First-principles data

Q: What does DFT (LDA) give for Va_Cr[0] in copper chromium diselenide (CuCrSe₂) (R3m, #160) (28-atom supercell, referenced to the pure elements)?
A: The formation energy is 0.67 eV.

Q: What does r2SCAN+D3(BJ) give for Se_S[0] (site 1 of 5) in Sn₃S₅Se (P3m1, #156) (36-atom supercell, referenced to the pure elements) (remark: doubtful: it includes the strain energy of another functional's geometry)?
A: The formation energy is 0.26 eV.